[revTPSS] WMoO6, sheet, +1% uniaxial strain along a shortest lattice vector: electron effective mass = 0.51 m₀
[PBE0@PBE] In2TeSe (Cm): theoretical band gap = 1.45 eV
[PBEsol] Pb2SSe (R-3m) (remark: without LO-TO splitting): highest-frequency Γ mode without LO–TO splitting = 189 cm^-1
[GW (G0W0 from PBE)] GaYN2 (P3m1): theoretical band gap = 1.71 eV
[r2SCAN] ScInO3 (R3c), -4.5% biaxial strain in the (0001) plane: softest optical mode frequency at q = 0 (negative if unstable) = 149.5 cm^-1
[PBEsol] GaInCu2O4 (C2/m): enthalpy of formation = -1.26 eV per atom
[PET-MAD-S 1.6 (machine-learned potential)] ScLi3F2Cl4 (I4/mmm): single-crystal elastic constant C11 = 47.44 GPa, single-crystal elastic constant C12 = 6.34 GPa, single-crystal elastic constant C13 = 11.97 GPa, single-crystal elastic constant C33 = 115.1 GPa, single-crystal elastic constant C44 = -17.87 GPa
[WC] Sr2N (strontium subnitride) (R-3m), +2.4% [0001] uniaxial strain, lateral dimensions fixed (remark: without LO-TO splitting): highest-frequency Γ mode without LO–TO splitting = 370 cm^-1
[LDA (VWN)] AlRuLa2O6 (R-3), uniaxial [0001] strain of -0.5%: magnetization M = 0.09 μB/atom
[r2SCAN] η-Hf3N2, biaxial ε∥ = +2%, (0001) plane: lattice strain perpendicular to the (0001) planes = -1.161 %
[AM05] Mg3HgS2Se2 (Cmm2): atomic volume = 25.4 Å^3/atom
[r2SCAN] AlSc4N5 (Immm), biaxial ε∥ = +1.5%, (001) plane: theoretical min. direct gap = 1.234 eV
[PBEsol+D3(BJ)] antifluorite potassium sulfide: softest optical mode frequency at q = 0 (negative if unstable) = 139.6 cm^-1
[PBEsol] LuScO3 (R3m), +1.5% uniaxial strain along [0001]: softest optical mode frequency at q = 0 (negative if unstable) = 117.8 cm^-1
[MACE-MPA-0 (machine-learned potential)] Nb4Ta4SiCN4 (C222): atomic volume = 13.0 Å^3/atom
[PW91] MoTe2 (molybdenum ditelluride), 2D slab, +1.5% equibiaxial in-plane strain: VBM depth below vacuum = 5.02 eV
[PBEsol] Ge3Si3N8 (P3), under biaxial strain of +3% in the (11-20) plane, other dimensions fixed: mh* (harmonic average over directions) = 1.499 m₀, half-trace of the in-plane stress tensor (compression negative) = 13.08 GPa
[WC] Fe3Ni2 (C2/m): DOS within ~0.2 eV of EF = 1.134 states/eV per atom, spin polarization near EF = -38.97 %, maximum atom-resolved spin moment = 2.500 μB [expt.: Fe0.6Ni0.4 (alloy, Fm-3m): ordered moment 2.44 μB (polycrystal, for Fe, 298 K, disordered, neutron scattering)]
[PET-OMat-S (machine-learned potential)] LiNiMn2Sb2 (R3m): arithmetic mean of the Voigt and Reuss shear moduli = 30.06 GPa, polycrystalline Young's modulus (Hill) = 78.76 GPa, single-crystal elastic constant C11 = 114.5 GPa, single-crystal elastic constant C12 = 52.35 GPa, single-crystal elastic constant C13 = 42.21 GPa, single-crystal elastic constant C33 = 119.7 GPa
[PET-OMat-S+D3(BJ) (machine-learned potential)] rocksalt yttrium nitride, uniaxial [110] strain of -0.8%: softest optical mode frequency at q = 0 (negative if unstable) = 176.8 cm^-1
[r2SCAN] L12 Zn3Nb (remark: doubtful: it includes the strain energy of another functional's geometry): enthalpy of formation = -0.19 eV per atom
[PBEsol] Ga4InSb5 (R3m), uniaxial [0001] strain of -1%: a = 4.395 angstrom, c-axis length = 53.13 angstrom, density ρ = 5.620 g/cm³, average nearest-neighbour interatomic distance = 2.651 angstrom, distance from gallium to the closest atom in its first coordination shell = 2.630 angstrom, first-shell Ga bond distance (max.) = 2.669 angstrom
[RPBE] Hf3S5Se, sheet, +1.5% biaxial strain in its plane: electron effective mass = 0.48 m₀
[TPSS] AlGaNP (Pmm2): N(EF) = 0.030 states/eV per atom